Relaxed structures from a DFT study of Ni(iPr-dad)2 adsorbed on Ni/Si-terminated NiSi(111) precovered with 1.3 N(CH3)2 per nm²

They can include metastable forms and reference structures, such as a clean host or a free molecule. Learned potentials proposed many of the starting structures, and made any amorphous part.

A slab (C4H12N2Ni56Si64), relaxed in rev-vdW-DF2 with the first 68 atoms held:
138
Lattice="12.7812 0 0 -2.3901 12.0786 0 0 0 25" pbc="T T F"
Si 12.391 1.375 6
Si 5.402 4.395 6
Si 11.195 7.415 6
Si 4.207 10.434 6
Ni 7.761 0.351 6.214
Ni 0.773 3.371 6.214
Ni 6.566 6.391 6.214
Ni -0.422 9.41 6.214
Si 2.795 2.331 6.349
Si 8.588 5.351 6.349
Si 1.6 8.37 6.349
Si 7.393 11.39 6.349
Si 8.068 2.721 6.425
Si 1.08 5.741 6.425
Si 6.873 8.76 6.425
Si -0.115 11.78 6.425
Ni 10.09 1.681 6.56
Ni 3.102 4.701 6.56
Ni 8.895 7.721 6.56
Ni 1.907 10.74 6.56
Si 5.46 0.657 6.774
Si 11.253 3.677 6.774
Si 4.265 6.697 6.774
Si 10.058 9.716 6.774
Ni 4.741 2.824 7.511
Ni 10.534 5.844 7.511
Ni 3.546 8.863 7.511
Ni 9.339 11.883 7.511
Ni 1.213 1.257 7.78
Ni 7.007 4.277 7.78
Ni 0.018 7.296 7.78
Ni 5.811 10.316 7.78
Si 7.483 0.404 8.517
Si 0.494 3.424 8.517
Si 6.288 6.443 8.517
Si -0.701 9.463 8.517
Ni 8.646 2.4 8.731
Ni 1.658 5.42 8.731
Ni 7.451 8.439 8.731
Ni 0.463 11.459 8.731
Si 10.668 1.36 8.866
Si 3.16 1.75 8.942
Si 3.68 4.379 8.866
Si 8.953 4.77 8.942
Si 9.473 7.399 8.866
Si 1.965 7.789 8.942
Si 2.485 10.419 8.866
Si 7.758 10.809 8.942
Ni 5.182 0.71 9.077
Ni 10.975 3.73 9.077
Ni 3.987 6.749 9.077
Ni 9.78 9.769 9.077
Si 6.345 2.706 9.291
Si -0.643 5.725 9.291
Si 5.15 8.745 9.291
Si -1.838 11.765 9.291
Ni -0.167 1.853 10.028
Ni 5.627 4.873 10.028
Ni -1.362 7.892 10.028
Ni 4.432 10.912 10.028
Ni 9.087 0.286 10.296
Ni 2.099 3.305 10.296
Ni 7.892 6.325 10.296
Ni 0.903 9.345 10.296
Si 8.368 2.453 11.033
Si 1.38 5.472 11.033
Si 7.173 8.492 11.033
Si 0.185 11.512 11.033
Ni 3.721 1.44 11.249
Ni 9.522 4.443 11.226
Ni 2.526 7.48 11.249
Ni 8.327 10.482 11.226
Si 5.736 0.367 11.419
Si 11.54 3.381 11.422
Si 4.542 6.407 11.419
Si 10.345 9.42 11.422
Si 11.019 0.77 11.487
Si 4.032 3.806 11.477
Si 9.825 6.809 11.488
Si 2.837 9.845 11.477
Ni 6.051 2.743 11.572
Ni -0.934 5.755 11.576
Ni 4.856 8.783 11.572
Ni -2.129 11.794 11.575
Si 1.434 1.715 11.76
Si 7.235 4.743 11.79
Si 0.239 7.754 11.76
Si 6.04 10.783 11.79
Ni 7.684 0.889 12.537
Ni 6.49 6.928 12.537
Ni 0.696 3.909 12.586
Ni -0.499 9.949 12.586
Ni 9.929 2.327 12.85
Ni 2.942 5.363 12.852
Ni 8.735 8.366 12.851
Ni 1.747 11.403 12.853
Si 3.373 1.4 13.627
Si 9.211 4.381 13.628
Si 2.177 7.438 13.627
Si 8.016 10.421 13.628
Ni 11.495 0.454 13.718
Ni 4.506 3.482 13.697
Ni 10.3 6.492 13.718
Ni 3.312 9.521 13.697
Ni 1.037 1.617 13.93
Si 6.427 2.334 13.938
Si -0.546 5.373 13.948
Ni -0.157 7.654 13.93
Si 5.233 8.373 13.938
Si -1.742 11.414 13.946
Si 11.874 2.832 14.001
Ni 6.848 4.619 13.981
Si 4.906 5.847 14
Si 10.681 8.87 14.003
Ni 5.652 10.659 13.981
Si 3.709 11.887 14.003
Si 9.276 0.504 14.241
Si 8.081 6.543 14.241
Si 2.275 3.634 14.314
Si 1.081 9.672 14.313
N 2.056 3.936 16.009
H 2.687 5.949 15.961
N 0.868 9.967 16.01
H 1.412 12.004 15.954
H 1.474 1.943 16.399
H 0.388 7.949 16.408
C 2.385 5.179 16.685
C 1.123 11.231 16.678
C 1.654 2.888 16.936
C 0.508 8.906 16.939
H 1.511 5.559 17.246
H 0.218 11.581 17.211
H 3.216 5.033 17.401
H -0.45 9.131 17.447
H 1.938 11.128 17.42
H 0.719 3.16 17.46
H 2.44 2.716 17.697
H 1.289 8.784 17.714

A slab (C4H12N2Ni56Si64), relaxed in rev-vdW-DF2 with the first 68 atoms held:
138
Lattice="12.7812 0 0 -2.3901 12.0786 0 0 0 25" pbc="T T F"
Si 12.391 1.375 6
Si 5.402 4.395 6
Si 11.195 7.415 6
Si 4.207 10.434 6
Ni 7.761 0.351 6.214
Ni 0.773 3.371 6.214
Ni 6.566 6.391 6.214
Ni -0.422 9.41 6.214
Si 2.795 2.331 6.349
Si 8.588 5.351 6.349
Si 1.6 8.37 6.349
Si 7.393 11.39 6.349
Si 8.068 2.721 6.425
Si 1.08 5.741 6.425
Si 6.873 8.76 6.425
Si -0.115 11.78 6.425
Ni 10.09 1.681 6.56
Ni 3.102 4.701 6.56
Ni 8.895 7.721 6.56
Ni 1.907 10.74 6.56
Si 5.46 0.657 6.774
Si 11.253 3.677 6.774
Si 4.265 6.697 6.774
Si 10.058 9.716 6.774
Ni 4.741 2.824 7.511
Ni 10.534 5.844 7.511
Ni 3.546 8.863 7.511
Ni 9.339 11.883 7.511
Ni 1.213 1.257 7.78
Ni 7.007 4.277 7.78
Ni 0.018 7.296 7.78
Ni 5.811 10.316 7.78
Si 7.483 0.404 8.517
Si 0.494 3.424 8.517
Si 6.288 6.443 8.517
Si -0.701 9.463 8.517
Ni 8.646 2.4 8.731
Ni 1.658 5.42 8.731
Ni 7.451 8.439 8.731
Ni 0.463 11.459 8.731
Si 10.668 1.36 8.866
Si 3.16 1.75 8.942
Si 3.68 4.379 8.866
Si 8.953 4.77 8.942
Si 9.473 7.399 8.866
Si 1.965 7.789 8.942
Si 2.485 10.419 8.866
Si 7.758 10.809 8.942
Ni 5.182 0.71 9.077
Ni 10.975 3.73 9.077
Ni 3.987 6.749 9.077
Ni 9.78 9.769 9.077
Si 6.345 2.706 9.291
Si -0.643 5.725 9.291
Si 5.15 8.745 9.291
Si -1.838 11.765 9.291
Ni -0.167 1.853 10.028
Ni 5.627 4.873 10.028
Ni -1.362 7.892 10.028
Ni 4.432 10.912 10.028
Ni 9.087 0.286 10.296
Ni 2.099 3.305 10.296
Ni 7.892 6.325 10.296
Ni 0.903 9.345 10.296
Si 8.368 2.453 11.033
Si 1.38 5.472 11.033
Si 7.173 8.492 11.033
Si 0.185 11.512 11.033
Ni 3.721 1.44 11.249
Ni 9.522 4.443 11.226
Ni 2.526 7.48 11.25
Ni 8.327 10.482 11.226
Si 5.737 0.368 11.419
Si 11.54 3.381 11.422
Si 4.542 6.407 11.419
Si 10.345 9.42 11.422
Si 11.02 0.77 11.488
Si 4.032 3.806 11.477
Si 9.824 6.809 11.487
Si 2.837 9.845 11.477
Ni 6.051 2.743 11.572
Ni -0.934 5.755 11.576
Ni 4.856 8.783 11.572
Ni -2.129 11.794 11.576
Si 1.434 1.715 11.76
Si 7.235 4.744 11.79
Si 0.239 7.754 11.76
Si 6.04 10.783 11.79
Ni 7.685 0.889 12.537
Ni 6.49 6.928 12.537
Ni 0.696 3.909 12.586
Ni -0.499 9.948 12.586
Ni 9.93 2.327 12.851
Ni 2.942 5.364 12.852
Ni 8.734 8.366 12.851
Ni 1.747 11.403 12.852
Si 3.372 1.399 13.628
Si 9.212 4.382 13.628
Si 2.177 7.439 13.628
Si 8.017 10.421 13.628
Ni 11.495 0.454 13.718
Ni 4.506 3.482 13.697
Ni 10.3 6.493 13.718
Ni 3.311 9.521 13.697
Ni 1.038 1.616 13.931
Si 6.428 2.334 13.938
Si -0.546 5.375 13.947
Ni -0.157 7.657 13.931
Si 5.232 8.373 13.938
Si -1.741 11.414 13.948
Si 11.875 2.832 14.001
Ni 6.848 4.62 13.981
Si 4.905 5.847 14.002
Si 10.68 8.871 14.001
Ni 5.653 10.659 13.981
Si 3.711 11.887 14.001
Si 9.276 0.504 14.241
Si 8.081 6.543 14.241
Si 2.276 3.634 14.313
Si 1.08 9.674 14.313
N 2.059 3.935 16.009
H 2.667 5.955 15.958
N 0.861 9.979 16.008
H 1.481 11.995 15.956
H 1.516 1.932 16.405
H 0.292 7.984 16.403
C 2.35 5.19 16.68
C 1.177 11.227 16.68
C 1.658 2.887 16.936
C 0.461 8.932 16.937
H 1.453 5.567 17.208
H 0.296 11.606 17.232
H 0.701 3.139 17.431
H 3.158 5.061 17.425
H 2.002 11.089 17.405
H -0.48 9.199 17.454
H 2.426 2.743 17.72
H 1.243 8.769 17.704

A slab (C4H12N2Ni56Si64), relaxed in rev-vdW-DF2 with the first 68 atoms held:
138
Lattice="12.7812 0 0 -2.3901 12.0786 0 0 0 25" pbc="T T F"
Si 12.391 1.375 6
Si 5.402 4.395 6
Si 11.195 7.415 6
Si 4.207 10.434 6
Ni 7.761 0.351 6.214
Ni 0.773 3.371 6.214
Ni 6.566 6.391 6.214
Ni -0.422 9.41 6.214
Si 2.795 2.331 6.349
Si 8.588 5.351 6.349
Si 1.6 8.37 6.349
Si 7.393 11.39 6.349
Si 8.068 2.721 6.425
Si 1.08 5.741 6.425
Si 6.873 8.76 6.425
Si -0.115 11.78 6.425
Ni 10.09 1.681 6.56
Ni 3.102 4.701 6.56
Ni 8.895 7.721 6.56
Ni 1.907 10.74 6.56
Si 5.46 0.657 6.774
Si 11.253 3.677 6.774
Si 4.265 6.697 6.774
Si 10.058 9.716 6.774
Ni 4.741 2.824 7.511
Ni 10.534 5.844 7.511
Ni 3.546 8.863 7.511
Ni 9.339 11.883 7.511
Ni 1.213 1.257 7.78
Ni 7.007 4.277 7.78
Ni 0.018 7.296 7.78
Ni 5.811 10.316 7.78
Si 7.483 0.404 8.517
Si 0.494 3.424 8.517
Si 6.288 6.443 8.517
Si -0.701 9.463 8.517
Ni 8.646 2.4 8.731
Ni 1.658 5.42 8.731
Ni 7.451 8.439 8.731
Ni 0.463 11.459 8.731
Si 10.668 1.36 8.866
Si 3.16 1.75 8.942
Si 3.68 4.379 8.866
Si 8.953 4.77 8.942
Si 9.473 7.399 8.866
Si 1.965 7.789 8.942
Si 2.485 10.419 8.866
Si 7.758 10.809 8.942
Ni 5.182 0.71 9.077
Ni 10.975 3.73 9.077
Ni 3.987 6.749 9.077
Ni 9.78 9.769 9.077
Si 6.345 2.706 9.291
Si -0.643 5.725 9.291
Si 5.15 8.745 9.291
Si -1.838 11.765 9.291
Ni -0.167 1.853 10.028
Ni 5.627 4.873 10.028
Ni -1.362 7.892 10.028
Ni 4.432 10.912 10.028
Ni 9.087 0.286 10.296
Ni 2.099 3.305 10.296
Ni 7.892 6.325 10.296
Ni 0.903 9.345 10.296
Si 8.368 2.453 11.033
Si 1.38 5.472 11.033
Si 7.173 8.492 11.033
Si 0.185 11.512 11.033
Ni 3.729 1.419 11.219
Ni 9.517 4.44 11.219
Ni 2.524 7.483 11.257
Ni 8.323 10.502 11.258
Si 5.754 0.37 11.421
Si 11.535 3.385 11.412
Si 4.534 6.398 11.419
Si 10.341 9.423 11.429
Si 11.027 0.781 11.474
Si 4.026 3.789 11.499
Si 9.816 6.814 11.493
Si 2.84 9.845 11.468
Ni 6.054 2.74 11.576
Ni -0.942 5.762 11.571
Ni 4.854 8.777 11.571
Ni -2.125 11.796 11.577
Si 1.44 1.724 11.791
Si 7.229 4.743 11.791
Si 0.241 7.755 11.761
Si 6.038 10.773 11.76
Ni 0.698 3.91 12.537
Ni 6.481 6.925 12.533
Ni 7.694 0.892 12.585
Ni -0.498 9.948 12.585
Ni 9.936 2.335 12.845
Ni 1.752 11.391 12.841
Ni 2.937 5.361 12.866
Ni 8.728 8.378 12.861
Si 3.413 1.372 13.602
Si 9.191 4.388 13.605
Ni 11.501 0.465 13.695
Ni 4.509 3.481 13.728
Ni 10.294 6.492 13.722
Si 2.181 7.433 13.652
Ni 3.308 9.513 13.688
Si 7.991 10.456 13.65
Si -0.556 5.356 13.932
Ni -0.159 7.645 13.931
Si 5.228 8.373 13.931
Ni 5.65 10.657 13.931
Ni 1.057 1.615 13.985
Si 6.449 2.357 13.951
Si 11.895 2.83 13.992
Ni 6.836 4.64 13.984
Si 4.894 5.859 14.021
Si 10.68 8.872 14.009
Si -1.742 11.415 13.954
Si 3.706 11.878 13.979
Si 2.287 3.537 14.25
Si 8.073 6.557 14.241
Si 9.271 0.605 14.313
Si 1.081 9.666 14.312
N 9.04 0.918 16.003
H 9.724 2.914 15.957
N 0.856 9.982 16.004
H 1.539 11.978 15.952
H 0.27 7.993 16.411
H 6.07 11.006 16.41
C 9.324 2.179 16.668
C 1.163 11.236 16.669
C 0.408 8.954 16.931
C 6.178 11.974 16.924
H 8.407 2.604 17.117
H 0.261 11.657 17.152
H 7.581 0.163 17.348
H -0.56 9.227 17.393
H 1.934 11.086 17.449
H 10.069 2.036 17.472
H 1.149 8.81 17.74
H 6.891 11.847 17.761

A slab (C4H12N2Ni56Si64), relaxed in rev-vdW-DF2 with the first 68 atoms held:
138
Lattice="12.7812 0 0 -2.3901 12.0786 0 0 0 25" pbc="T T F"
Si 12.391 1.375 6
Si 5.402 4.395 6
Si 11.195 7.415 6
Si 4.207 10.434 6
Ni 7.761 0.351 6.214
Ni 0.773 3.371 6.214
Ni 6.566 6.391 6.214
Ni -0.422 9.41 6.214
Si 2.795 2.331 6.349
Si 8.588 5.351 6.349
Si 1.6 8.37 6.349
Si 7.393 11.39 6.349
Si 8.068 2.721 6.425
Si 1.08 5.741 6.425
Si 6.873 8.76 6.425
Si -0.115 11.78 6.425
Ni 10.09 1.681 6.56
Ni 3.102 4.701 6.56
Ni 8.895 7.721 6.56
Ni 1.907 10.74 6.56
Si 5.46 0.657 6.774
Si 11.253 3.677 6.774
Si 4.265 6.697 6.774
Si 10.058 9.716 6.774
Ni 4.741 2.824 7.511
Ni 10.534 5.844 7.511
Ni 3.546 8.863 7.511
Ni 9.339 11.883 7.511
Ni 1.213 1.257 7.78
Ni 7.007 4.277 7.78
Ni 0.018 7.296 7.78
Ni 5.811 10.316 7.78
Si 7.483 0.404 8.517
Si 0.494 3.424 8.517
Si 6.288 6.443 8.517
Si -0.701 9.463 8.517
Ni 8.646 2.4 8.731
Ni 1.658 5.42 8.731
Ni 7.451 8.439 8.731
Ni 0.463 11.459 8.731
Si 10.668 1.36 8.866
Si 3.16 1.75 8.942
Si 3.68 4.379 8.866
Si 8.953 4.77 8.942
Si 9.473 7.399 8.866
Si 1.965 7.789 8.942
Si 2.485 10.419 8.866
Si 7.758 10.809 8.942
Ni 5.182 0.71 9.077
Ni 10.975 3.73 9.077
Ni 3.987 6.749 9.077
Ni 9.78 9.769 9.077
Si 6.345 2.706 9.291
Si -0.643 5.725 9.291
Si 5.15 8.745 9.291
Si -1.838 11.765 9.291
Ni -0.167 1.853 10.028
Ni 5.627 4.873 10.028
Ni -1.362 7.892 10.028
Ni 4.432 10.912 10.028
Ni 9.087 0.286 10.296
Ni 2.099 3.305 10.296
Ni 7.892 6.325 10.296
Ni 0.903 9.345 10.296
Si 8.368 2.453 11.033
Si 1.38 5.472 11.033
Si 7.173 8.492 11.033
Si 0.185 11.512 11.033
Ni 3.721 1.441 11.25
Ni 9.522 4.443 11.226
Ni 2.526 7.48 11.249
Ni 8.327 10.482 11.226
Si 5.737 0.368 11.419
Si 11.54 3.381 11.422
Si 4.541 6.407 11.419
Si 10.345 9.42 11.421
Si 11.02 0.77 11.488
Si 4.032 3.806 11.477
Si 9.824 6.809 11.487
Si 2.837 9.845 11.477
Ni 6.051 2.743 11.572
Ni -0.934 5.755 11.576
Ni 4.855 8.783 11.572
Ni -2.13 11.794 11.576
Si 1.434 1.715 11.761
Si 7.235 4.744 11.79
Si 0.239 7.754 11.76
Si 6.04 10.783 11.79
Ni 7.685 0.889 12.537
Ni 6.489 6.928 12.537
Ni 0.696 3.91 12.587
Ni -0.5 9.948 12.585
Ni 9.93 2.327 12.851
Ni 2.942 5.364 12.853
Ni 8.734 8.366 12.85
Ni 1.747 11.403 12.852
Si 3.371 1.399 13.628
Si 9.211 4.382 13.628
Si 2.177 7.44 13.627
Si 8.016 10.421 13.628
Ni 11.495 0.454 13.718
Ni 4.506 3.481 13.697
Ni 10.299 6.493 13.718
Ni 3.31 9.522 13.698
Ni 1.038 1.615 13.931
Si 6.428 2.334 13.938
Si -0.547 5.375 13.947
Ni -0.158 7.657 13.93
Si 5.231 8.373 13.938
Si -1.741 11.413 13.947
Si 11.875 2.831 14.002
Ni 6.847 4.62 13.981
Si 4.904 5.847 14.003
Si 10.678 8.871 13.999
Ni 5.652 10.659 13.981
Si 3.711 11.887 14
Si 9.276 0.504 14.241
Si 8.08 6.543 14.241
Si 2.275 3.633 14.313
Si 1.078 9.675 14.315
N 2.061 3.931 16.009
H 2.611 5.967 15.951
N 0.852 9.982 16.008
H 1.52 11.983 15.964
H 1.569 1.917 16.41
H 0.236 8 16.397
C 2.323 5.194 16.677
C 1.192 11.222 16.684
C 1.697 2.874 16.94
C 0.417 8.945 16.932
H 1.422 5.547 17.214
H 0.315 11.621 17.229
H 0.742 3.105 17.45
H 3.143 5.089 17.413
H -0.525 9.232 17.436
H 2.007 11.063 17.416
H 2.479 2.747 17.713
H 1.185 8.767 17.71

A slab (C20H44N6Ni57Si64), relaxed in rev-vdW-DF2 with the first 68 atoms held:
191
Lattice="12.7812 0 0 -2.3901 12.0786 0 0 0 30" pbc="T T F"
Si 12.391 1.375 6
Si 5.402 4.395 6
Si 11.195 7.415 6
Si 4.207 10.434 6
Ni 7.761 0.351 6.214
Ni 0.773 3.371 6.214
Ni 6.566 6.391 6.214
Ni -0.422 9.41 6.214
Si 2.795 2.331 6.349
Si 8.588 5.351 6.349
Si 1.6 8.37 6.349
Si 7.393 11.39 6.349
Si 8.068 2.721 6.425
Si 1.08 5.741 6.425
Si 6.873 8.76 6.425
Si -0.115 11.78 6.425
Ni 10.09 1.681 6.56
Ni 3.102 4.701 6.56
Ni 8.895 7.721 6.56
Ni 1.907 10.74 6.56
Si 5.46 0.657 6.774
Si 11.253 3.677 6.774
Si 4.265 6.697 6.774
Si 10.058 9.716 6.774
Ni 4.741 2.824 7.511
Ni 10.534 5.844 7.511
Ni 3.546 8.863 7.511
Ni 9.339 11.883 7.511
Ni 1.213 1.257 7.78
Ni 7.007 4.277 7.78
Ni 0.018 7.296 7.78
Ni 5.811 10.316 7.78
Si 7.483 0.404 8.517
Si 0.494 3.424 8.517
Si 6.288 6.443 8.517
Si -0.701 9.463 8.517
Ni 8.646 2.4 8.731
Ni 1.658 5.42 8.731
Ni 7.451 8.439 8.731
Ni 0.463 11.459 8.731
Si 10.668 1.36 8.866
Si 3.16 1.75 8.942
Si 3.68 4.379 8.866
Si 8.953 4.77 8.942
Si 9.473 7.399 8.866
Si 1.965 7.789 8.942
Si 2.485 10.419 8.866
Si 7.758 10.809 8.942
Ni 5.182 0.71 9.077
Ni 10.975 3.73 9.077
Ni 3.987 6.749 9.077
Ni 9.78 9.769 9.077
Si 6.345 2.706 9.291
Si -0.643 5.725 9.291
Si 5.15 8.745 9.291
Si -1.838 11.765 9.291
Ni -0.167 1.853 10.028
Ni 5.627 4.873 10.028
Ni -1.362 7.892 10.028
Ni 4.432 10.912 10.028
Ni 9.087 0.286 10.296
Ni 2.099 3.305 10.296
Ni 7.892 6.325 10.296
Ni 0.903 9.345 10.296
Si 8.368 2.453 11.033
Si 1.38 5.472 11.033
Si 7.173 8.492 11.033
Si 0.185 11.512 11.033
Ni 8.326 10.479 11.225
Ni 3.724 1.441 11.252
Ni 9.512 4.465 11.265
Ni 2.532 7.477 11.261
Si 5.736 0.364 11.419
Si 11.528 3.38 11.427
Si 4.556 6.403 11.448
Si 9.829 6.83 11.443
Si 10.351 9.429 11.424
Si 11.014 0.771 11.496
Si 4.029 3.811 11.475
Si 2.838 9.844 11.474
Ni 6.045 2.742 11.567
Ni -0.933 5.754 11.566
Ni 4.859 8.78 11.573
Ni -2.132 11.798 11.576
Si 1.439 1.71 11.75
Si 7.218 4.743 11.782
Si 0.242 7.753 11.758
Si 6.04 10.783 11.789
Ni 7.688 0.884 12.531
Ni 0.7 3.896 12.567
Ni 6.497 6.937 12.602
Ni -0.494 9.944 12.586
Ni 8.743 8.371 12.834
Ni 9.92 2.328 12.864
Ni 2.939 5.357 12.871
Ni 1.747 11.398 12.855
Si 3.362 1.379 13.63
Si 9.153 4.382 13.645
Ni 10.311 6.45 13.629
Si 2.181 7.435 13.638
Si 8.007 10.421 13.619
Ni 11.486 0.444 13.725
Ni 4.5 3.461 13.692
Ni 3.303 9.521 13.694
Ni 1.027 1.589 13.909
Si 6.453 2.349 13.908
Si -0.525 5.364 13.91
Ni -0.156 7.646 13.93
Si 5.228 8.392 13.93
Si -1.751 11.397 13.947
Si 11.875 2.821 13.997
Ni 6.832 4.639 13.98
Si 4.89 5.839 14.037
Si 10.684 8.849 13.991
Ni 5.644 10.671 13.979
Si 3.709 11.893 13.996
Si 9.265 0.512 14.274
Si 2.265 3.595 14.301
Si 8.114 6.609 14.294
Si 1.079 9.661 14.321
N 1.97 3.843 16.003
H 2.387 5.907 16.013
N 0.867 9.979 16.023
H 1.668 11.929 15.98
H 9.244 7.778 16.102
H 10.268 5.685 16.157
H 6.989 8.965 16.215
C 8.324 7.188 16.303
H 1.649 1.796 16.409
H 0.129 8.043 16.419
H 4.765 2.329 16.604
H 9.203 3.484 16.585
C 1.893 5.145 16.632
H 3.938 7.591 16.74
C 7.206 8.018 16.721
C 1.229 11.215 16.691
H 6.962 3.486 16.757
H 0.841 5.466 16.788
H 5.084 9.91 16.767
C 1.496 2.781 16.876
C 0.29 9.006 16.932
H 6.984 1.086 17.058
H 0.412 2.879 17.091
H 4.582 4.004 17.16
C 9.825 5.49 17.158
N 8.499 6.108 17.186
H 0.341 11.693 17.152
H 10.816 3.581 17.329
H -0.691 9.347 17.321
C 4.984 3.018 17.434
C 9.792 3.984 17.369
H 1.97 11.028 17.494
H 2.387 5.119 17.622
C 6.493 3.092 17.675
N 6.512 7.568 17.726
H 2.04 2.808 17.839
C 4.074 7.547 17.832
H 0.959 8.833 17.799
C 5.277 9.774 17.843
C 7.072 1.705 17.966
H -1.028 5.806 18.124
H 4.147 6.493 18.135
H 10.727 7.266 18.063
H 6.207 10.308 18.098
H 8.135 1.753 18.241
C 10.718 6.175 18.204
C 5.338 8.301 18.24
H 4.471 2.658 18.341
H 3.188 7.994 18.31
H 9.357 3.741 18.351
Ni 7.159 5.885 18.415
H 4.449 10.256 18.384
N 6.755 4.094 18.724
H 6.522 1.19 18.77
H 10.342 5.956 19.216
H 5.42 8.243 19.337
C 6.587 3.777 20.008
H 6.375 2.758 20.338
N 6.902 6.036 20.266
H 7.191 8.077 20.343
C 6.677 4.872 20.877
H 9.273 6.989 21.125
C 7.114 7.251 21.067
H 4.986 7.536 21.465
C 8.445 7.178 21.822
H 6.589 4.787 21.963
C 5.94 7.538 22.01
H 8.639 8.126 22.345
H 6.07 8.522 22.483
H 8.43 6.37 22.57
H 5.876 6.787 22.812

A slab (C20H44N6Ni57Si64, net moment 1 μB), relaxed in rev-vdW-DF2 with the first 68 atoms held:
191
Lattice="12.7812 0 0 -2.3901 12.0786 0 0 0 30" pbc="T T F"
Si 12.391 1.375 6
Si 5.402 4.395 6
Si 11.195 7.415 6
Si 4.207 10.434 6
Ni 7.761 0.351 6.214
Ni 0.773 3.371 6.214
Ni 6.566 6.391 6.214
Ni -0.422 9.41 6.214
Si 2.795 2.331 6.349
Si 8.588 5.351 6.349
Si 1.6 8.37 6.349
Si 7.393 11.39 6.349
Si 8.068 2.721 6.425
Si 1.08 5.741 6.425
Si 6.873 8.76 6.425
Si -0.115 11.78 6.425
Ni 10.09 1.681 6.56
Ni 3.102 4.701 6.56
Ni 8.895 7.721 6.56
Ni 1.907 10.74 6.56
Si 5.46 0.657 6.774
Si 11.253 3.677 6.774
Si 4.265 6.697 6.774
Si 10.058 9.716 6.774
Ni 4.741 2.824 7.511
Ni 10.534 5.844 7.511
Ni 3.546 8.863 7.511
Ni 9.339 11.883 7.511
Ni 1.213 1.257 7.78
Ni 7.007 4.277 7.78
Ni 0.018 7.296 7.78
Ni 5.811 10.316 7.78
Si 7.483 0.404 8.517
Si 0.494 3.424 8.517
Si 6.288 6.443 8.517
Si -0.701 9.463 8.517
Ni 8.646 2.4 8.731
Ni 1.658 5.42 8.731
Ni 7.451 8.439 8.731
Ni 0.463 11.459 8.731
Si 10.668 1.36 8.866
Si 3.16 1.75 8.942
Si 3.68 4.379 8.866
Si 8.953 4.77 8.942
Si 9.473 7.399 8.866
Si 1.965 7.789 8.942
Si 2.485 10.419 8.866
Si 7.758 10.809 8.942
Ni 5.182 0.71 9.077
Ni 10.975 3.73 9.077
Ni 3.987 6.749 9.077
Ni 9.78 9.769 9.077
Si 6.345 2.706 9.291
Si -0.643 5.725 9.291
Si 5.15 8.745 9.291
Si -1.838 11.765 9.291
Ni -0.167 1.853 10.028
Ni 5.627 4.873 10.028
Ni -1.362 7.892 10.028
Ni 4.432 10.912 10.028
Ni 9.087 0.286 10.296
Ni 2.099 3.305 10.296
Ni 7.892 6.325 10.296
Ni 0.903 9.345 10.296
Si 8.368 2.453 11.033
Si 1.38 5.472 11.033
Si 7.173 8.492 11.033
Si 0.185 11.512 11.033
Ni 3.729 1.422 11.196
Ni 9.518 4.461 11.246
Ni 8.338 10.481 11.23
Ni 2.512 7.487 11.273
Si 5.747 0.374 11.404
Si 11.523 3.373 11.434
Si 4.542 6.412 11.422
Si 9.835 6.822 11.443
Si 10.381 9.45 11.386
Si 11.01 0.789 11.472
Si 4.02 3.799 11.502
Ni -0.955 5.725 11.519
Si 2.837 9.849 11.478
Ni 6.049 2.752 11.578
Ni 4.86 8.781 11.589
Ni -2.122 11.81 11.568
Si 1.446 1.74 11.769
Si 7.233 4.734 11.753
Si 6.039 10.784 11.776
Si 0.211 7.767 11.859
Ni 7.694 0.894 12.528
Ni 6.501 6.917 12.582
Ni -0.463 9.989 12.633
Ni 0.618 3.932 12.676
Ni 8.726 8.345 12.819
Ni 9.95 2.344 12.891
Ni 2.931 5.369 12.868
Ni 1.765 11.419 12.864
Si 3.39 1.39 13.573
Si 9.201 4.408 13.621
Si 7.98 10.394 13.608
Ni 11.476 0.411 13.665
Ni 4.507 3.482 13.73
Ni 10.325 6.495 13.655
Si 2.22 7.457 13.655
Ni 3.344 9.523 13.712
Si -0.403 5.609 13.798
Ni 1.023 1.619 13.926
Ni 6.847 4.617 13.925
Si 10.673 8.87 13.85
Si -1.767 11.429 13.915
Si 6.443 2.34 13.951
Si 4.909 5.848 13.976
Si 5.272 8.387 13.96
Ni 5.658 10.666 13.962
Si 3.735 11.909 13.967
Si 9.28 0.519 14.242
Si 11.791 2.718 14.249
Ni -0.076 7.846 14.155
Si 2.289 3.518 14.266
Si 8.094 6.607 14.314
Si 1.209 9.751 14.408
H -0.592 11.358 15.934
H 4.232 0.168 16.03
N 11.605 2.997 15.988
H 10.11 4.488 16.03
N 7.892 6.958 16.018
H 8.951 8.786 16.02
C -0.118 8.65 16.105
H 3.227 5.676 16.221
N 0.816 9.805 16.246
H -1.167 8.92 16.266
H 6.761 5.215 16.4
H 4.137 10.947 16.449
H 0.38 1.648 16.461
C 10.433 3.6 16.596
H 9.573 2.897 16.66
H -0.35 6.572 16.727
C 8.662 7.978 16.709
C 0.14 11.062 16.722
H 0.887 4.678 16.846
C 0.309 7.448 16.774
H 6.539 10.512 16.813
C 3.528 0.121 16.874
H 2.993 1.084 16.912
C 12.222 2.028 16.89
C 7.323 5.99 16.944
H 7.872 0.781 16.97
H 11.558 1.157 17.081
H 9.585 7.56 17.169
H 5.557 9.089 17.238
C 3.374 5.923 17.284
H 4.016 6.815 17.345
N 1.456 7.421 17.397
H 8.112 5.487 17.543
H 8.057 8.425 17.518
C 5.791 10.127 17.523
C 4.534 11 17.478
H 10.673 3.93 17.624
H 6.63 6.489 17.648
H 4.107 0.002 17.801
C 7.247 0.383 17.786
H 6.334 0.996 17.843
H 3.891 5.076 17.764
Ni 2.181 9.148 17.789
H -0.332 2.507 17.86
C 1.116 4.967 17.885
H -1.408 10.086 17.947
C 2.026 6.187 17.956
C -0.643 10.873 18.015
N 3.508 10.387 18.333
H -1.157 11.815 18.26
H 1.623 4.114 18.359
H 0.164 5.13 18.416
H 6.222 10.13 18.539
H 7.816 0.501 18.722
H 0.047 10.626 18.834
H 2.232 6.409 19.017
C 3.478 10.701 19.62
H 0.427 7.572 19.734
N 1.801 9.114 19.727
H 4.142 11.448 20.06
C 2.556 9.966 20.398
C 0.893 8.231 20.484
H -0.839 9.57 20.474
H 2.526 6.878 21.028
C -0.228 9.005 21.188
C 1.658 7.364 21.494
H 2.502 10.08 21.485
H -0.885 8.302 21.721
H 0.998 6.583 21.898
H 0.182 9.71 21.928
H 2.021 7.968 22.339
